Computed values

tetragonal BeGeSb2 [I-42d, #122] was studied in GW (G0W0 from HSE06), where its theoretical band gap equals 0.7 eV. Within r2SCAN, tetragonal Mn2Fe2IrPtAl2 [P-4m2, #115] is found to have a manganese electric field gradient (EFG) asymmetry parameter of 0.10, a V_zz(Ir) of 9.35 ×10²¹ V/m² and an iridium electric field gradient (EFG) asymmetry parameter of 0.93. FeNi2Ga3 [P4/mmm] was studied in r²SCAN + SOC, where its anisotropy constant K equals 0.030 MJ/m³ and its magnetocrystalline anisotropy (MCA) equals 0.014 meV per magnetic atom. cubic K2Pt [Fm-3m, #225] was studied in HSE06 + SOC (remark: The holes are so heavy that they may hop rather than move in bands, which the calculation assumes), where its thermoelectric power of the undoped crystal at 900 K equals -1003 μV K⁻¹. V12Rh3Ir [Pmmm] was studied in r2SCAN, where its V_zz(Ir) equals -0.11 ×10²¹ V/m², its iridium electric field gradient (EFG) asymmetry parameter equals 0.59, its Ir NQCC (absolute value) equals 2.17 MHz and its highest ν_NQR(Ir) equals 1.14 MHz. tetragonal RhPd3Pt4 [I4/mmm, #139] was studied in r²SCAN + SOC, where its anisotropy constant K equals 7.36 MJ/m³, its magnetocrystalline anisotropy (MCA) equals 2.8 meV per magnetic atom, its magnetic anisotropy field H_K equals 48 T, its magnetic hardness parameter equals 7.84 and its theoretical limit of the magnetic energy product (BH)_max equals 30 kJ/m³. Within r²SCAN + SOC, hole carriers in orthorhombic SrLaAuS3 [Cmcm, #63] is found to have a peak relaxation-time-normalized power factor at 300 K with S at least 100 μV K⁻¹ in absolute value of 7.3 ×10¹⁰ W/(m K² s). Within r²SCAN + SOC, rhombohedral Cu2MnTi3S8 [R-3m, #166] is found to have a manganese orbital moment m_orb for S ∥ c of 0.002 μB and an orbital moment μ_L of Mn for spins parallel to the a axis of 0.003 μB. orthorhombic NbFeRhPt [Pmmm, #47] was studied in r2SCAN, where its V_zz(Nb) equals -0.51 ×10²¹ V/m². Within r2SCAN, tetragonal Sr4ZnAl [P4/mmm, #123] is found to have a ρλ product along the least favorable axis of 68.5 ×10⁻¹⁶ Ω m². Within r²SCAN+rVV10 with HSE06 band edges, In(101) on Si3N4(10−10) (α-silicon nitride structure) is found to have an n-type Schottky barrier height of 3.51 eV. tetragonal Ti2MnGa [P4/mmm, #123] was studied in r2SCAN, where its energy above the ground-state hull equals 44 meV/atom.